First-principles data

Q: What does GGA-PBEsol give for the (101) LaNbO₄ surface [I4₁/a] (14.6 Å thick layer)?
A: The electron affinity (EA) is 1.28 eV.

Q: What does rev-vdW-DF2 give for the (100) Ca₃CuRh surface [Pmmn] (12.6 Å thick layer) (remark: doubtful: it includes the strain energy of another functional's geometry)?
A: The E_surf is 0.94 J/m^2.

Q: What does PBEsol+D3 give for Mg2Ge2PSbAs2 [C2]?
A: The E_f is -0.19 eV/atom.

Task: estimate the r2SCAN+SOC result for N-site B (BN) (next to 3 Hf and 3 Zr) in HfN₂NbZr [R3m] (dopant: B, 25%).
Answer: D(E) averaged from about 0.4 eV below to about 0.4 eV above E_F 0.434 states/eV per atom

Task: estimate the LDA result for Sb substituting for P in U2PN2 [P-3m1] (1 in 6).
Answer: D(E) averaged from about 0.4 eV below to about 0.4 eV above E_F 1.857 states/eV per atom, degree of spin polarisation around E_F 25.91 %, net spin magnetic moment per cell 8.015 μ_B and highest spin magnetic moment among all atomic sites 0.520 μ_B

Q: What does r²SCAN give for Pt-site Si (SiPt) in L12 Pt₃Ti [Pm3̄m] (1 out of 24)?
A: The a-axis length is 3.917 Å, the mean dopant–neighbour distance over the 12 closest atoms is 2.749 Å and the relative change in mean atomic volume is -0.317 %.

Q: What does TPSS give for Sn-site Ti (TiSn) in δ-AuSn [P6₃/mmc] (dopant: Ti, 25%)?
A: The D(E) averaged from about 0.4 eV below to about 0.4 eV above E_F is 0.596 states/eV per atom.

Task: estimate the PET-OMAD-S (machine-learned potential) result for the (112̄0) AsCuMg surface [P6₃mc] (4.1 Å thick layer).
Answer: E_surf 0.94 J/m^2

Q: What does PET-OMAD-S (machine-learned potential) give for Cu4GaTe5 [R3m]?
A: The compression modulus is 57 GPa.

Task: estimate the r²SCAN result for the (100) Ni₂SnZr₂ surface [P4₂/mnm] (10.5 Å thick layer).
Answer: average nearest-neighbor distance 2.585 Å, slab thickness between the outermost nuclei 9.285 Å and shortest interatomic distance d_min 2.461 Å

Q: What does PET-MAD-S 1.6 (machine-learned potential) give for AgAlAuHgSc₄ [C2/m]?
A: The volume per atom is 20.2 Å³ per atom.

Task: estimate the PET-OMat-S (machine-learned potential) result for Al₅Ni₂Ru₃ [P2/m].
Answer: E_f -0.70 eV/atom